Computed values

Au2S2SeSn (space group Cmc2_1, #36)
functional: PBEsol
ΔEf: -0.13 eV/atom

Cd2OSe (space group P4/nmm, #129)
functional: HSE06
calculated VBM–CBM gap: 0.52 eV

C18H12P4 (space group P-1, #2), pressurized to 2 GPa
functional: LDA
conduction-band effective mass: 0.67 m₀

AgInSb (space group R3m)
functional: r2SCAN
volume: 23.9 Å³/atom

weberite-type Gd3NbO7 (space group C222_1, #20)
functional: r2SCAN
volume: 13.8 Å³/atom

Ag2CdSnSSe3 (space group Amm2)
functional: PBEsol
volume: 26.4 Å³/atom

Cu2HgPbSe2Te2 (space group C2, #5), -3% uniaxial deformation along [001]
functional: r2SCAN
cell parameter a: 13.64 Å
lattice constant b: 6.174 Å
lattice parameter c: 5.914 Å
density: 7.005 g/cm³
mean NN distance: 2.531 Å
shortest bond length from Te to its first coordination sphere: 2.579 Å

Al4As5In2Sb (space group P3m1, #156)
functional: rSCAN
ΔEf: -0.45 eV/atom

CHf3N2Ti3 (space group P31m, #157)
functional: PBEsol
remark: doubtful: the cell is unstable against strain in DFT
elastic stiffness c11: 326.4 GPa
elastic stiffness c12: 48.27 GPa
elastic stiffness c13: 87.50 GPa
elastic stiffness c33: 320.4 GPa
elastic stiffness c44: -18.47 GPa

C5Mo2Si2Ti (space group P3m1, #156)
functional: HSE06
remark: doubtful: it includes the strain energy of another functional's geometry
ΔEf: 0.23 eV/atom

HfZrSnSe6 (hafnium zirconium tin selenide) (space group P3m1, #156), pressurized to 1.5 GPa
functional: PBEsol
density of states N(E) averaged over approximately EF ± 0.2 eV: 0.414 states/eV per atom

M'-LuTaO4 (space group P2/c), -1.5% biaxial strain in the (010) plane
functional: r2SCAN
directionally averaged hole effective mass (harmonic mean): 2.218 m₀
median optical excitation energy: 9.391 eV
elastic strain energy: 7.284 meV per atom
⟨σ∥⟩ (tension positive): -5.966 GPa

Ag2MnSb2Te6 (space group C2/m, #12)
functional: MACE-MPA-0 (machine-learned potential)
volume: 29.5 Å³/atom

Ga4AlBN6 (space group R3)
functional: HSE06
calculated min. direct gap: 4.066 eV
directionally averaged hole effective mass (harmonic mean): 0.724 m₀

NaAlO2 (sodium aluminum oxide) (space group P6_3/mmc, #194)
functional: HSE06
conduction-band effective mass: 0.43 m₀

AsSb2Te (space group C2/m, #12)
functional: LDA
remark: doubtful: it includes the strain energy of another functional's geometry
relative energy E_rel (reference: R-3m ordering): 28.38 meV per atom

WRu4Al3 (space group I4/mmm)
functional: PET-OMat-S (machine-learned potential)
remark: without LO-TO splitting
highest optical phonon frequency at Γ: 363 cm⁻¹

Mn3B4 (manganese boride) (space group Immm, #71)
functional: v2-sregTM
density of states N(E) averaged over approximately EF ± 0.2 eV: 0.422 states/eV per atom
spin polarization around the Fermi energy: 4.04 %
largest local spin magnetic moment μ_spin: 2.173 μ_B
observed: ordered moment = 2.92 μB (powder, for Mn, Mn at 2(c) site, neutron diffraction)

CrTe2, sheet
functional: LDA
lowest zone-centre optic mode frequency (negative when imaginary): 103.3 cm⁻¹

Lu2SnO (lutetium tin oxide) (space group P4/nmm, #129), +1.5% uniaxial deformation along [110]
functional: r2SCAN
density of states N(E) averaged over approximately EF ± 0.2 eV: 0.119 states/eV per atom
elastic strain energy: 2.573 meV per atom
stress along the uniaxial loading direction (positive for tension): 3.006 GPa

C8H5FN2O6 (space group P-1)
functional: rVV10
lowest zone-centre optic mode frequency (negative when imaginary): 24.71 cm⁻¹

Tl2MgBr2Cl2 (space group I4/mmm)
functional: PBEsol
volume: 28.3 Å³/atom

Al2Co2CuIrMn2 (space group I222, #23)
functional: PBEsol
ΔEf: -0.33 eV/atom

Ni2Cu (space group P2/m)
functional: r2SCAN
magnetization M: 0.37 μB/atom